Simulation summary

[r2SCAN+rVV10] VCuCs2S4 in Fddd: me* along a = 1.8 m_e, effective electron mass in the c direction = 4.2 m_e, electron mass parallel to the b-axis = 4.9 m_e
[r2SCAN+rVV10] TlRbGeOSeS in C2/m: average Rb Bader charge = 0.84 e, average Tl Bader charge = 0.55 e, average Ge Bader charge = 1.71 e, average O Bader charge = -1.30 e, average Se Bader charge = -0.80 e, average S Bader charge = -1.00 e
[HSE06 hybrid DFT] Sr4SbAsI2 in P2/m: theoretical Eg (direct) = 1.71 eV, theoretical electronic band gap Eg with SOC included = 1.61 eV, theoretical lowest direct energy gap with spin–orbit effects = 1.61 eV
[r2SCAN+rVV10] GaAgGeTe4 in I-4: slope of Eg versus pressure = -101 meV/GPa, theoretical change in band gap per unit volumetric strain = 3.42 eV, theoretical hydrostatic deformation potential of the lowest direct gap (dE/d ln V) = -1.26 eV, K = 33.7 GPa
[r2SCAN+rVV10] Pb2BaAs2 in R-3m: formation energy per atom = -0.70 eV per atom
[r2SCAN meta-GGA] Cs2SrP4O12 in I-4: avg. Bader vol. (Cs) = 33.0 Å3, avg. Bader vol. (Sr) = 17.4 Å3, avg. Bader vol. (P) = 3.0 Å3, avg. Bader vol. (O) = 17.0 Å3
[r2SCAN+U] VCaP2O7 in P-1: avg. Bader vol. (Ca) = 12.2 Å3, avg. Bader vol. (V) = 10.6 Å3, avg. Bader vol. (P) = 2.8 Å3, avg. Bader vol. (O) = 14.3 Å3
[r2SCAN+rVV10] Cs5PdO2Se in P4/mmm: magnetic moment on the palladium atom = 0.41 Bohr magnetons, magnetic moment on the oxygen atom = 0.26 Bohr magnetons
[r2SCAN meta-GGA] Ga2AgPdSr in P4/nmm: hyperbolic bandwidth = 0.00 eV, mean imaginary part of the interband dielectric function from 800 to 2500 nm = 39
[r2SCAN meta-GGA] Pd2Ni2La3Ge4 in Immm: interband ε2 at 0.5 eV = 53, interband ε2 at 0.75 eV = 38, interband ε2 at 1 eV = 32, interband ε2 at 1.25 eV = 21, interband ε2 at 1.5 eV = 12, interband ε2 at 2 eV = 9.4
[r2SCAN meta-GGA] CaY3Au4 in R-3m: bulk modulus B = 83 GPa
[r2SCAN meta-GGA] Sr3Cu2In4 in C2/m: formation energy per atom = -0.39 eV per atom
[r2SCAN shifted to the HSE06 gap] AgGa(SeO4)2 in C2/m: long-wavelength refractive index = 1.81, clamped-ion dielectric permittivity ε(∞) = 3.28, index of refraction at 589 nm = 1.84, Δn (long-wavelength limit) = 0.055, birefringence at 589 nm = 0.060, Vd = 37
[r2SCAN+rVV10] C15H15N3OS in P-1: volume = 9.4 Å^3/atom
[HSE06 hybrid DFT] C8H10ClN3O in P-1: theoretical energy band gap = 3.70 eV
[r2SCAN meta-GGA] Pd20U3Si6 in Fm-3m: n(U 6d) per atom summed over filled states = 2.4, centre of gravity of the occupied U 6d states with respect to the Fermi energy = -3.35 eV, n(U 5f) per atom summed over filled states = 2.9, centre of gravity of the occupied U 5f states with respect to the Fermi energy = -0.73 eV, n(Pd 4d) per atom summed over filled states = 9.3, centre of gravity of the occupied Pd 4d states with respect to the Fermi energy = -3.51 eV